Calculated properties

We ran r2SCAN+rVV10 on Y2C3(110) (I-43d) on CuInSe2(110) (I-42d) (remark: this method failed a lab check: work of separation) and found that its ideal work of separation (W_sep) is 2.02 J m-2.
When Cmce BaB2Se6(001) on Fd-3m La2Zr2O7(110) is calculated with r2SCAN+rVV10, the ideal work of separation (W_sep) is 0.33 J m-2, the minimum interfacial distance is 2.60 Å and the potential step due to the interface dipole is 0.96 eV.
We ran r2SCAN+rVV10 on the CoAl(110)/tungsten carbide-structured TaN(10−10) interface and found that its separation work is 2.48 J m-2, its work of adhesion Wad (at most 2γ_metal) is 2.48 J m-2, its contact angle (CA) is 94 ° and its interlayer distance at the interface is 1.79 Å.
When Co2MnGe(110) (Fm-3m) on TiH2(101) (I4/mmm) is calculated with r2SCAN+rVV10, the ideal work of separation (W_sep) is 2.55 J m-2, the minimum interfacial distance is 1.80 Å and the contact potential difference Φ(Co2MnGe) − Φ(TiH2) is 0.55 eV.
When TiC(100) (Fm-3m) on In(110) (I4/mmm) is calculated with r2SCAN+rVV10, the ideal work of separation (W_sep) is 1.24 J m-2, the minimum interfacial distance is 2.35 Å and the contact potential difference Φ(TiC) − Φ(In) is 0.46 eV.
When RhTe(10-10) (P6_3/mmc) on TaC(100) (Fm-3m) is calculated with r2SCAN+rVV10, the ideal work of separation (W_sep) is 0.95 J m-2, the minimum interfacial distance is 2.88 Å and the contact potential difference Φ(RhTe) − Φ(TaC) is 1.14 eV.
When Ni3Se2(10-11) (R32) on La4O4Se3(100) (Amm2) is calculated with r2SCAN+rVV10 (remark: this method failed a lab check: work of separation), the ideal work of separation (W_sep) is 0.72 J m-2.
When Zr2Si(001) (I4/mcm) on NdSb(100) (Fm-3m) is calculated with r2SCAN+rVV10, the ideal work of separation (W_sep) is 2.24 J m-2, the minimum interfacial distance is 3.25 Å and the contact potential difference Φ(Zr2Si) − Φ(NdSb) is 0.21 eV.
We ran r2SCAN+rVV10 on Pm-3m YbPd(111) on P63mc CdS(0001)A (remark: this method failed a lab check: work of separation) and found that its ideal work of separation (W_sep) is 1.94 J m-2.
We ran r2SCAN+rVV10 on TeO2(100) (P4_12_12) on RbDyS2(11-20) (R-3m) and found that its ideal work of separation (W_sep) is 0.84 J m-2, its minimum interfacial distance is 2.14 Å and its potential step due to the interface dipole is 0.43 eV.
We ran r2SCAN+rVV10 on MoB(001) (I4_1/amd) on Ni2B(101) (I4/mcm) and found that its ideal work of separation (W_sep) is 4.71 J m-2, its minimum interfacial distance is 1.87 Å and its contact potential difference Φ(MoB) − Φ(Ni2B) is -0.29 eV.
When the Ce(111)/Sr-terminated SrZrO3(010) interface is calculated with r2SCAN+rVV10 (remark: this method failed a lab check: a work of adhesion's change between two substrates), the separation work is 1.21 J m-2, the work of adhesion Wad (at most 2γ_metal) is 1.21 J m-2 and the contact angle (CA) is 99 °.
We ran r2SCAN+rVV10 on the Ir(001)/Mo2N(101) interface (remark: the interface didn't stay intact; this method failed its lab check) and found that its separation work is 4.68 J m-2, its work of adhesion Wad (at most 2γ_metal) is 4.68 J m-2 and its contact angle (CA) is 72 °.
When Pca21 PtGeSe(010) on Pa-3 RuSe2(100) is calculated with r2SCAN+rVV10, the ideal work of separation (W_sep) is 2.18 J m-2, the minimum interfacial distance is 2.49 Å and the potential step due to the interface dipole is 0.77 eV.
We ran r2SCAN+rVV10 on Zr5Te4(110) (I4/m) on Ti2AlC(0001) (P6_3/mmc) and found that its ideal work of separation (W_sep) is 2.36 J m-2, its minimum interfacial distance is 2.75 Å and its contact potential difference Φ(Zr5Te4) − Φ(Ti2AlC) is -1.18 eV.
We ran r2SCAN+rVV10 on Bi(01-12) (R-3m) on AgTaF6(102) (P4_2/mcm) (remark: this method failed a lab check: work of separation) and found that its ideal work of separation (W_sep) is 0.35 J m-2.
When Sn(100) (I4_1/amd) on RuO2(100) (P4_2/mnm) is calculated with r2SCAN+rVV10, the ideal work of separation (W_sep) is 1.29 J m-2, the minimum interfacial distance is 2.09 Å and the contact potential difference Φ(Sn) − Φ(RuO2) is -1.68 eV.
When Ta(110) (Im-3m) on Y5Ge3(0001) (P6_3/mcm) is calculated with r2SCAN+rVV10, the ideal work of separation (W_sep) is 2.94 J m-2, the minimum interfacial distance is 2.57 Å and the contact potential difference Φ(Ta) − Φ(Y5Ge3) is 1.24 eV.
We ran r2SCAN+rVV10 on BL SiP and found that its work of adhesion (Wad) is 0.253 J m-2, its in-plane interlayer spring constant per unit area (k∥) is 17.8 GPa/nm and its interlayer distance between facing atomic planes is 2.272 Å.
We ran r2SCAN+rVV10 on ZrGe(010) (Pnma) on AlGa3N4(010) (Cm) [wurtzite (11-20)] (remark: this method failed a lab check: work of separation) and found that its ideal work of separation (W_sep) is 1.88 J m-2.
When P4/mmm Ba2Nb5O9(001) on Pm-3m Ba3SnO(100) is calculated with r2SCAN+rVV10, the ideal work of separation (W_sep) is 1.53 J m-2, the minimum interfacial distance is 2.29 Å and the contact potential difference Φ(Ba2Nb5O9) − Φ(Ba3SnO) is 0.79 eV.
We ran r2SCAN+rVV10 on Fm-3m PbS(100) on Pm-3m SrZrO3(100) and found that its ideal work of separation (W_sep) is 1.25 J m-2, its minimum interfacial distance is 2.71 Å and its potential step due to the interface dipole is 0.58 eV.
We ran r2SCAN+rVV10 on Al(001) on B-ended AlB2(10−14) (aluminium diboride structure) and found that its separation work is 2.24 J m-2, its work of adhesion Wad (at most 2γ_metal) is 2.24 J m-2, its contact angle (CA) is 29 ° and its interlayer distance at the interface is 1.49 Å.
We ran r2SCAN+rVV10 on the Ni(001)/Zr-terminated SrZrO3(101) interface (remark: this method failed a lab check: a work of adhesion's change between two substrates) and found that its separation work is 1.64 J m-2, its work of adhesion Wad (at most 2γ_metal) is 1.64 J m-2 and its contact angle (CA) is 116 °.
We ran r2SCAN+rVV10 on CuZn(110) on Mo2N(100) (anti-anatase structure) and found that its separation work is 2.78 J m-2, its work of adhesion Wad (at most 2γ_metal) is 2.78 J m-2, its contact angle (CA) is 44 ° and its interlayer distance at the interface is 2.28 Å.
When the Zn(0001)/ZnO(10−10) interface is calculated with r2SCAN+rVV10 (remark: this method failed a lab check: a work of adhesion's change between two substrates), the separation work is 1.13 J m-2, the work of adhesion Wad (at most 2γ_metal) is 1.13 J m-2 and the contact angle (CA) is 15 °.
When ZrSiO4(110) (I4_1/amd) on Al4CO4(010) (Cmc2_1) is calculated with r2SCAN+rVV10, the ideal work of separation (W_sep) is 1.10 J m-2, the minimum interfacial distance is 1.86 Å and the potential step due to the interface dipole is 0.52 eV.
We ran r2SCAN+rVV10 on ZnTiO3(10-14) (R-3) on CdS(110) (F-43m) and found that its ideal work of separation (W_sep) is 0.65 J m-2, its minimum interfacial distance is 2.22 Å and its potential step due to the interface dipole is 0.25 eV.
We ran r2SCAN+rVV10 on LiH(100) (Fm-3m) on CdS(110) (F-43m) and found that its ideal work of separation (W_sep) is 0.50 J m-2, its minimum interfacial distance is 1.93 Å and its potential step due to the interface dipole is -1.48 eV.
We ran r2SCAN+rVV10 on ZnGa2Te4(100) (I-4) on Cu2CdGeSe4(001) (I-42m) and found that its ideal work of separation (W_sep) is 0.32 J m-2, its minimum interfacial distance is 2.61 Å and its potential step due to the interface dipole is -0.63 eV.
When Nb5B6(010) (Cmmm) on PbSe(110) (Fm-3m) is calculated with r2SCAN+rVV10 (remark: this method failed a lab check: work of separation), the ideal work of separation (W_sep) is 2.46 J m-2.
When GdVO4(100) (I4_1/amd) on Cd2GeAs4(100) (Pnma) is calculated with r2SCAN+rVV10, the ideal work of separation (W_sep) is 0.60 J m-2, the minimum interfacial distance is 2.45 Å and the potential step due to the interface dipole is -0.03 eV.